First-principles data

Q: What does DFT-r2SCAN give for a neutral vacancy on the Zr sublattice (site 2 of 2) in orthorhombic Zr3WN6 (Cmc2_1, #36) (40-atom supercell, elemental reference states)?
A: The formation energy E_f is 8.33 eV.

Q: What does r²SCAN+D3(BJ)+SOC give for a neutral vacancy on the Se sublattice in trigonal NbSnS2Se2 (P-3m1, #164) (24-atom host supercell)?
A: The average DOS within approximately ±0.4 eV of the Fermi level is 0.237 states/eV per atom.